We ran r²SCAN on a C_N-Ge_Al pair in 2H-aluminum nitride (minimum-energy configuration at every charge state) (remark: not checked against measurements) and found that its lowest principal value of the elastic dipole (positive if it expands the crystal) (charge -2, Fermi level at the valence band top) is 8.0 eV, its middle principal value of the elastic dipole (positive if it expands the crystal) (charge -2, Fermi level at the valence band top) is 20.6 eV and its highest principal value of the elastic dipole (positive if it expands the crystal) (charge -2, Fermi level at the valence band top) is 21.5 eV. When the gas-phase dissociative ionization e⁻ + Al(CH2SiMe3)Cl2 → Al(CH2SiMe3)Cl + Cl⁺ + 2 e⁻ is calculated with B2GP-PLYP-D3(BJ)//ωB97X-D3(BJ) (remark: not checked against measurements), the thermochemical threshold energy at 0 K is 17.93 eV. We ran ωB97M-V//r2SCAN+rVV10 on SiH4 adsorbed on hydroxylated MgO(111), with 13.1 bridging OH per nm² (molecular adsorption, coverage 1.09 nm⁻²) (remark: not checked against measurements) and found that its adsorption energy (negative if bound) is -0.20 eV. We ran PBEsol on tetragonal (P42/nmc) ZrO2 with Dy on 18.8% of the cation sites and compensating vacancies on 4.69% of the O sites (stress-free, one quasi-random Zr26Dy6O61 cell) (remark: not checked against measurements; nearer to cubic than to tetragonal) and found that its shortest edge of the pseudocubic cell is 5.129 Å, its middle edge of the pseudocubic cell is 5.134 Å and its longest edge of the pseudocubic cell is 5.136 Å. When an isolated pair of neutral B and Au atoms (lowest electronic state found, relative to the separate atoms) is calculated with scalar-relativistic ωB97M-V (remark: not checked against measurements), the interaction energy (1.1 Å apart) is 24.27 eV, the interaction energy (1.2 Å apart) is 13.33 eV, the interaction energy (1.3 Å apart) is 6.516 eV, the interaction energy (1.4 Å apart) is 2.271 eV, the interaction energy (1.5 Å apart) is -0.339 eV and the interaction energy (1.6 Å apart) is -1.891 eV. When gaseous Ni(PF3)2 (name: bis(trifluorophosphine)nickel) is calculated with r2SCAN-D4//ωB97X-D3(BJ) (remark: not checked against measurements), the vertical electron affinity is 0.82 eV. When Dy-doped, O-deficient anatase TiO2 (2 Dy_Ti + 1 V_O in 16 f.u.) (relaxed to zero stress, lowest-energy configuration sampled, SG P1) is calculated with HSE06 on r2SCAN+rVV10 geometries (remark: not checked against measurements; the anatase cell is probably only metastable; 4f levels left out), the computed band gap is 3.79 eV. When gaseous GaO2 (name: gallium dioxide) is calculated with PBE0-D3(BJ)//ωB97X-D3(BJ) (remark: not checked against measurements), the vertical ionization energy is 10.49 eV, the vertical electron affinity is 3.66 eV and the anion vertical detachment energy is 3.77 eV. We ran transition-state theory on HSE06-D3(BJ)//r2SCAN+rVV10 on the reaction [C4H9N]H* + Hf(NMe2)4 → [C4H9N]Hf(NMe2)3* + HNMe2 (Hf(NMe2)4 = tetrakis(dimethylamido)hafnium) at a full inhibitor layer of butylamine (bound by BuNH2 + OH* → C4H10N* + H2O; 4.2 per nm²) on amorphous HfO2 with 6.7 OH per nm² (1.19 nm² cell, gas at 10 Pa) (remark: not checked against measurements; one patch of a glass that a learned potential made; with estimated vibrations) and found that its log10 of the rate constant of the reaction from the adsorbed state in s⁻¹ (250 °C) is -17.8. We ran r²SCAN on a Na_i center in cubic calcium fluoride (space group Fm-3m, No. 225) (in the lowest-energy configuration along its migration path) (remark: not checked against measurements) and found that its relaxation volume (charge +1, Fermi level at the valence band top) is 8.8 Å³ and its relaxation volume (charge +1, Fermi level at the conduction band bottom) is 19.5 Å³. We ran PW6B95-D3(BJ)//ωB97X-D3(BJ) on the reactant-complex minimum on the gas-phase potential energy surface for the silylation AlH(CH3)2 + Si2Cl6 → Al(SiCl3)(CH3)2 + SiHCl3 (singlet state) (remark: not checked against measurements) and found that its enthalpy at 298 K relative to the separated reactants is -35.5 kJ/mol. We ran PBEsol ΔSCF on r2SCAN geometries on an O atom (bonded to 4 Hf at 2.09 to 2.55 Å and 1 Ti at 2.42 Å; 2.4 Å into the amorphous HfO2 from the electrode's outer plane) in a stack of Ti3AlC(001)/a-HfO2/Ti3AlC(001) stack (remark: atoms' shifts narrowly missed their lab check; one small model of the interface; the stack's own moments are left out; the oxide's binding energies are probably too high) and found that its core-level O 1s binding energy (from the Fermi level, calibrated to one measured line) is 532.23 eV. We ran PBEsol ΔSCF on r2SCAN+rVV10 geometries on an F atom (bonded to Si; F-Si 1.69 Å; one of 3 alike) of intact adsorbed SiF4 on am-Al2O3 with a surface OH concentration of 7.2 per nm² (adsorbate coverage of 0.90 per nm²) (remark: not checked against measurements; one small patch, and a learned potential made the glass; the surface is metastable, as it has a lower form; a bond of the surface opens) and found that its core-level F 1s binding-energy shift (relative to F bonded to Si in gaseous SiF4) is -3.47 eV. When gaseous RuF3Cl⁺ (doublet, cation of: chlorotrifluororuthenium) is calculated with PBE0-D3(BJ)//ωB97X-D3(BJ) (remark: a ground state's spin is unsure), the electronic energy of the quartet relative to the doublet is 0.08 eV. When an Ag_Si-H_i pair in c-silicon (net magnetization 1 μB (q = +1), 2 μB (q = 0)) is calculated with DD-r2SCAN (remark: the spin is unsure; such values missed their lab check), the emission width at 0 K (electron capture at charge +1) is 0.09 eV. When V_O in a-In-Ga-O (In:Ga = 1:5) is calculated with HISS (remark: a learned potential made the glass; leaves out levels buried in the valence band), the standard deviation over sites of the filled Kohn-Sham defect level (charge 0) is 0.49 eV. We ran scalar-relativistic Hartree-Fock on an isolated pair of neutral Ne and Ti atoms (lowest electronic state found, relative to the separate atoms) (remark: not checked against measurements) and found that its interaction energy (1.5 Å apart) is 6.324 eV, its interaction energy (1.6 Å apart) is 4.207 eV, its interaction energy (1.8 Å apart) is 2.037 eV, its interaction energy (2 Å apart) is 1.159 eV, its interaction energy (2.2 Å apart) is 0.759 eV and its interaction energy (2.4 Å apart) is 0.535 eV. When the first transition state encountered when liquid water cleaves the Si-O bond of SiF3-OSiH3 (a cluster representing SiO2) (3 further explicit waters, in pure water, associative path; at this point: Si-O forms) is calculated with B3LYP-D4/C-PCM, the Si-O distance (bond to the leaving group) is 1.594 Å, the magnitude of the imaginary frequency is 94 cm-1, the Si-O distance (forming bond) is 2.299 Å and the angle between the forming bond and the bond to the leaving group is 84 degrees. When the (102) surface of MoSi2 (space group I4/mmm) (outer planes as cut: Si/Si/Mo/Si at depths of 0.0/0.4/0.8/1.2 Å, axes: 3.2 × 3.2 × 7.9 Å) is calculated with RPBE//rev-vdW-DF2 (remark: not checked against measurements), the surface energy (at mid-range chemical potentials) is 2.29 J/m². We ran rev-vdW-DF2 on an antiparallel PtS2 homobilayer switching from AbC AcB to AbC BaC stacking by interlayer sliding (out-of-plane pressure of 8 GPa, stacking labeled bottom to top, anions in uppercase) (remark: not checked against measurements; sensitive to the choice of valence shells) and found that its energy of a shear domain wall (Frenkel-Kontorova model) is 1.638 eV/nm, its energy of a tensile domain wall (Frenkel-Kontorova model) is 2.722 eV/nm and its width of a tensile domain wall (Frenkel-Kontorova model) is 2.73 nm. When an In atom (bonded to 6 O; to 5 O without the defect; 3.82 Å from the defect) at interstitial H (charge -1; as H on metal; nearest metals In at 1.9 Å, In at 2.0 Å, Ga at 2.6 Å, In at 2.9 Å and Ga at 3.4 Å) in amorphous InGaO_x (In/Ga = 1/1) is calculated with r²SCAN (remark: not checked against measurements; a learned potential made the glass; usually not the lowest form at this charge; includes a lasting rearrangement of the glass; without the cell's charged background, about 0.2 eV higher per unit of positive charge; with the core hole its sign may differ), the initial-state In 1s binding-energy shift (relative to its element's mean in the defect-free film) is -0.03 eV and the initial-state In 1s binding-energy shift (relative to the same atom without the defect) is 0.11 eV. When the tetragonal (P42/nmc) phase of Hf0.5Zr0.5O2 doped with La on 6.25% of cation sites, with 1.56% of the O sites vacant for charge compensation (epitaxially strained to the (001) plane of the polar phase at -1% biaxial strain, in its own lowest-energy orientation, single Hf15Zr15La2O63 SQS) is calculated with PBEsol (remark: the same calculation in r2SCAN+rVV10 missed its lab check), the energy relative to the polar Pca21 film is 19.4 meV per formula unit. When surface-bound CH3CCH on PtSi (011) in the b < a < c axis setting, Si-terminated is calculated with r2SCAN+rVV10//rev-vdW-DF2 (remark: the same calculation in rev-vdW-DF2 missed its lab check on binding energies), the harmonic free energy of adsorption at 10 Pa (200 °C) is -1.23 eV, the harmonic free energy of adsorption at 10 Pa (300 °C) is -0.97 eV and the harmonic free energy of adsorption at 10 Pa (400 °C) is -0.71 eV. We ran harmonic transition-state theory on r2SCAN+rVV10//rev-vdW-DF2 on the elementary step *Al(CH3)3Cl + *MoO2Cl → *Al(CH3)2Cl + *MoO2(CH3)Cl on the Mo(110) surface (remark: the same calculation in rev-vdW-DF2 missed its lab check on barriers; a pose with a barely broken bond is lower; a lower minimum lies just before the saddle; only an estimate, as no saddle converged; further bonds break past the saddle) and found that its log10 of the forward rate constant in s⁻¹ (200 °C, per site at unit coverages) is 10.3, its log10 of the forward rate constant in s⁻¹ (300 °C, per site at unit coverages) is 10.3 and its log10 of the forward rate constant in s⁻¹ (400 °C, per site at unit coverages) is 10.3. When AsH3 on the clean bixbyite Y2O3(111) surface (molecular adsorption, coverage 0.52 nm⁻²) is calculated with ωB97M-V//r2SCAN+rVV10 (remark: not checked against measurements; at best metastable, as a reacted form is lower in r2SCAN+rVV10), the adsorption energy (negative if bound) is -0.59 eV. We ran PBEsol (partly with r2SCAN force constants) + T-matrix and Boltzmann transport on a vacancy on the Ga sublattice of β-gallium oxide (space group C2/m, No. 12) (octahedral Ga site, -3 charge state, free-carrier scattering neglected, directionally averaged) (remark: the same calculation in r2SCAN missed its lab check on dopants that give free carriers; the defect's scattering is probably a little low; a lower structure may have been missed; this charge state may not be the stable one) and found that its lattice thermal conductivity at 300 K (1e17 defects/cm³) is 17.0 W/(m K), its lattice thermal conductivity at 300 K (1e18 defects/cm³) is 16.9 W/(m K), its lattice thermal conductivity at 300 K (1e19 defects/cm³) is 16.3 W/(m K), its lattice thermal conductivity at 300 K (1e20 defects/cm³) is 12.6 W/(m K) and its lattice thermal conductivity at 300 K (1e21 defects/cm³) is 6.10 W/(m K). We ran PBE0-D3(BJ)//ωB97X-D3(BJ) on the gas-phase dissociation HiPr-amd → (CH3)2CHNC(CH3)NH + iPr (parent molecule: N,N'-diisopropylacetamidine) (remark: not checked against measurements) and found that its bond dissociation energy at 0 K is 3.25 eV. We ran ωB97X-D3(BJ) on gaseous SnCl2(AsH3)⁺ (doublet, cation of: (arsine)dichlorotin) and found that its Sn-Cl distance (center to ligand) is 2.284 Å, its Sn-As distance is 2.680 Å, its As-Sn-Cl angle is 98 degrees and its Cl-Sn-Cl angle is 112 degrees. We ran one-shot HSE06 on r2SCAN+rVV10 orbitals and geometries on a free-standing (100) film of 8 cation layers cut from tetragonal (P42/nmc) ZrO2 (indexed on a 3.6 × 3.6 × 5.2 Å cell, with 3 × (O replaced by 2 F) on each face per 37 Å² cell) (remark: not checked against measurements; it may have no barrier to the lower form; rough, as the bare film leaves this phase; only metastable) and found that its energy change from the bare film (per O replaced by 2 F, taking up HF and giving off H2O, negative if favorable) is -1.541 eV. When the aqueous-phase reaction [Ni(H2O)6]²⁺ + C2H6O2 → [Ni(C2H6O2)(H2O)4]²⁺ + 2 H2O (ligand, in any protonation state: ethylene glycol) is calculated with PBE0-D3(BJ)/SMD//B3LYP-D4 with 12 explicit outer waters (remark: the same calculation in ωB97M-V/SMD missed its lab check; the method's mean absolute error on like measurements is 2.2 log units), the log10 of the binding constant at 25 °C is 2.9. We ran r2SCAN+rVV10 on AlN (wurtzite), Mg content 25% and Ta content 12.5% of cation sites ((0001) epitaxial film, +2% biaxial strain, alloy modeled by one Al30Mg12Ta6N48 SQS) (remark: not checked against measurements) and found that its longitudinal sound speed along c at open circuit is 7.52 km/s. When the gas-phase reaction Mo(OH)4 → Mo(OH)3 + OH is calculated with a collision-limit estimate on PBE0-D3(BJ) (remark: not checked against measurements), the log10 of an upper bound on the high-pressure rate constant in s⁻¹ (200 °C) is -20.3, the log10 of an upper bound on the high-pressure rate constant in s⁻¹ (300 °C) is -13.7 and the log10 of an upper bound on the high-pressure rate constant in s⁻¹ (400 °C) is -9.0.